DFT results

r2SCAN+U+rVV10 predicts that SnVI4 [C2/m] has an in-plane electron effective mass of 1.4 m₀, a density-of-states mass of conduction electrons of 1.1 m₀, an effective DOS Nc (T = 300 K) of 3e+19 cm⁻³, an E(next same-spin CB) − E(lowest CB) of 0.15 eV, a ΔE from CBM to opposite-spin CBM of 0.13 eV and an effective mass of a hole (m*h) of 1.6 m₀. r2SCAN+rVV10 predicts that NaPmBr₄ [#10] has an in-plane electron effective mass of 0.85 m₀, a density-of-states mass of conduction electrons of 3.2 m₀, an effective DOS Nc (T = 300 K) of 1.4e+20 cm⁻³, an energy separation to the next conduction band of 1.21 eV, an effective mass of a hole (m*h) of 1.4 m₀ and an effective mass of holes within the layers of 2.9 m₀. r2SCAN+rVV10 predicts that C₁₂H₁₂CaN₂O₈ [#14] has an in-plane electron effective mass of 5.0 m₀, a density-of-states mass of conduction electrons of 5.0 m₀, an effective DOS Nc (T = 300 K) of 2.8e+20 cm⁻³, an energy separation to the next conduction band of 0.00 eV, an effective mass of a hole (m*h) of 18 m₀ and an effective mass of holes within the layers of 16 m₀. r2SCAN+U+rVV10 predicts that Ni₂MnBr₆ [#12] has an in-plane electron effective mass of 3.4 m₀, a density-of-states mass of conduction electrons of 9.1 m₀, an effective DOS Nc (T = 300 K) of 6.9e+20 cm⁻³, an E(next same-spin CB) − E(lowest CB) of 0.00 eV, an effective mass of a hole (m*h) of 1.6 m₀ and an effective mass of holes within the layers of 1.0 m₀. r2SCAN+rVV10 gives Cd(H₂PO₄)₂·2H₂O [#14] an in-plane electron effective mass of 0.51 m₀, a density-of-states mass of conduction electrons of 0.53 m₀, an effective DOS Nc (T = 300 K) of 9.6e+18 cm⁻³, an energy separation to the next conduction band of 1.35 eV, an effective mass of a hole (m*h) of 7.4 m₀ and an effective mass of holes within the layers of 5.2 m₀. r2SCAN+rVV10 gives C₁₂H₁₀O₁₂Pb₃ [#15] an in-plane electron effective mass of 4.4 m₀, a density-of-states mass of conduction electrons of 3.1 m₀, an effective DOS Nc (T = 300 K) of 1.3e+20 cm⁻³, an energy separation to the next conduction band of 0.01 eV, an effective mass of a hole (m*h) of 17 m₀ and an effective mass of holes within the layers of 13 m₀. r2SCAN+rVV10 gives GdSeCl [#59] an in-plane electron effective mass of 4.5 m₀, a density-of-states mass of conduction electrons of 9.2 m₀, an effective DOS Nc (T = 300 K) of 7e+20 cm⁻³, an E(next same-spin CB) − E(lowest CB) of 0.00 eV, an effective mass of a hole (m*h) of 0.79 m₀ and an effective mass of holes within the layers of 0.53 m₀. r2SCAN+rVV10 gives C₅H₄MgN₂O₅ [#4] an in-plane electron effective mass of 9.0 m₀, a density-of-states mass of conduction electrons of 12 m₀, an effective DOS Nc (T = 300 K) of 1.1e+21 cm⁻³, an energy separation to the next conduction band of 0.00 eV, an effective mass of a hole (m*h) of 8.5 m₀ and an effective mass of holes within the layers of 7.0 m₀. r2SCAN+rVV10 gives Ag₃CuCl₈ [#12] an in-plane electron effective mass of 3.1 m₀, a density-of-states mass of conduction electrons of 11 m₀, an effective DOS Nc (T = 300 K) of 9.5e+20 cm⁻³, an E(next same-spin CB) − E(lowest CB) of 0.00 eV, an effective mass of a hole (m*h) of 2.7 m₀ and an effective mass of holes within the layers of 3.0 m₀. r2SCAN+rVV10 gives YPaSe₄ [#12] an in-plane electron effective mass of 4.3 m₀, a density-of-states mass of conduction electrons of 11 m₀, an effective DOS Nc (T = 300 K) of 8.7e+20 cm⁻³, an energy separation to the next conduction band of 0.00 eV, an effective mass of a hole (m*h) of 0.67 m₀ and an effective mass of holes within the layers of 0.60 m₀. r2SCAN+rVV10 gives Ba(OH)Cl·4H2O [P-1] an in-plane electron effective mass of 0.50 m₀, a density-of-states mass of conduction electrons of 0.53 m₀, an effective DOS Nc (T = 300 K) of 9.6e+18 cm⁻³, an energy separation to the next conduction band of 1.83 eV, an effective mass of a hole (m*h) of 10 m₀ and an effective mass of holes within the layers of 8.3 m₀. r2SCAN+U gives Tl₂FeSnF₆ [#59] an in-plane electron effective mass of 0.62 m₀, a density-of-states mass of conduction electrons of 2.3 m₀, an effective DOS Nc (T = 300 K) of 9e+19 cm⁻³, an E(next same-spin CB) − E(lowest CB) of 0.18 eV, a density of states effective mass of holes of 24 m₀ and a Nv at 300 K of 3e+21 cm⁻³. r2SCAN+rVV10 predicts that C₁₀H₈AgClN₂ [#15] has an in-plane electron effective mass of 8.1 m₀, a density-of-states mass of conduction electrons of 10 m₀, an effective DOS Nc (T = 300 K) of 8.5e+20 cm⁻³, an energy separation to the next conduction band of 0.00 eV, an effective mass of a hole (m*h) of 2.2 m₀ and an effective mass of holes within the layers of 1.5 m₀. r2SCAN+rVV10 predicts that YTeO3(NO3) [Cmce] has an in-plane electron effective mass of 9.2 m₀, a density-of-states mass of conduction electrons of 7.6 m₀, an effective DOS Nc (T = 300 K) of 5.2e+20 cm⁻³, an energy separation to the next conduction band of 0.00 eV, an effective mass of a hole (m*h) of 3.7 m₀ and an effective mass of holes within the layers of 3.1 m₀. r2SCAN+rVV10 predicts that BiCrS3 [P21/m] has an in-plane electron effective mass of 0.80 m₀, a density-of-states mass of conduction electrons of 1.2 m₀, an effective DOS Nc (T = 300 K) of 3.3e+19 cm⁻³, an E(next same-spin CB) − E(lowest CB) of 0.08 eV, a ΔE from CBM to opposite-spin CBM of 0.60 eV and an effective mass of a hole (m*h) of 1.0 m₀. r2SCAN+rVV10 predicts that ScOBr [Pmmn] has an in-plane electron effective mass of 1.2 m₀, a density-of-states mass of conduction electrons of 3.4 m₀, an effective DOS Nc (T = 300 K) of 1.6e+20 cm⁻³, an energy separation to the next conduction band of 0.28 eV, an effective mass of a hole (m*h) of 1.7 m₀ and an effective mass of holes within the layers of 1.1 m₀. r2SCAN+rVV10 gives GaTeBr [#36] an in-plane electron effective mass of 0.32 m₀, a density-of-states mass of conduction electrons of 1.1 m₀, an effective DOS Nc (T = 300 K) of 2.8e+19 cm⁻³, an energy separation to the next conduction band of 0.08 eV, an effective mass of a hole (m*h) of 0.77 m₀ and an effective mass of holes within the layers of 0.57 m₀. r2SCAN+rVV10 predicts that AgAsBr₄ [#15] has an in-plane electron effective mass of 1.3 m₀, a density-of-states mass of conduction electrons of 2.7 m₀, an effective DOS Nc (T = 300 K) of 1.1e+20 cm⁻³, an energy separation to the next conduction band of 0.14 eV, an effective mass of a hole (m*h) of 0.61 m₀ and an effective mass of holes within the layers of 0.49 m₀. r2SCAN+rVV10 predicts that Sb₂S₃ (antimony(III) sulfide) [#2] has an in-plane electron effective mass of 1.1 m₀, a density-of-states mass of conduction electrons of 0.80 m₀, an effective DOS Nc (T = 300 K) of 1.8e+19 cm⁻³, an energy separation to the next conduction band of 0.20 eV, an effective mass of a hole (m*h) of 1.3 m₀ and an effective mass of holes within the layers of 1.4 m₀. r2SCAN+U+rVV10 gives In₂VCl₅ [#44] an in-plane electron effective mass of 12 m₀, a density-of-states mass of conduction electrons of 8.3 m₀, an effective DOS Nc (T = 300 K) of 6e+20 cm⁻³, an E(next same-spin CB) − E(lowest CB) of 0.58 eV, a ΔE from CBM to opposite-spin CBM of 1.18 eV and an effective mass of a hole (m*h) of 1.1 m₀. r2SCAN+U+rVV10 predicts that CoAlCl₆ [#5] has an in-plane electron effective mass of 8.6 m₀, a density-of-states mass of conduction electrons of 11 m₀, an effective DOS Nc (T = 300 K) of 9.2e+20 cm⁻³, an energy separation to the next conduction band of 0.04 eV, an effective mass of a hole (m*h) of 2.9 m₀ and an effective mass of holes within the layers of 3.5 m₀. r2SCAN+rVV10 gives KH2Br [Pmmn] an in-plane electron effective mass of 0.53 m₀, a density-of-states mass of conduction electrons of 0.63 m₀, an effective DOS Nc (T = 300 K) of 1.3e+19 cm⁻³, an energy separation to the next conduction band of 0.00 eV, an effective mass of a hole (m*h) of 2.9 m₀ and an effective mass of holes within the layers of 2.1 m₀. r2SCAN+rVV10 gives PbGaCl₃ [#12] an in-plane electron effective mass of 0.55 m₀, a density-of-states mass of conduction electrons of 1.1 m₀, an effective DOS Nc (T = 300 K) of 2.8e+19 cm⁻³, an energy separation to the next conduction band of 0.22 eV, an effective mass of a hole (m*h) of 2.9 m₀ and an effective mass of holes within the layers of 4.3 m₀. r2SCAN+rVV10 gives TiSnO₃ [#11] an in-plane electron effective mass of 2.5 m₀, a density-of-states mass of conduction electrons of 4.9 m₀, an effective DOS Nc (T = 300 K) of 2.7e+20 cm⁻³, an energy separation to the next conduction band of 0.24 eV, an effective mass of a hole (m*h) of 1.2 m₀ and an effective mass of holes within the layers of 1.0 m₀.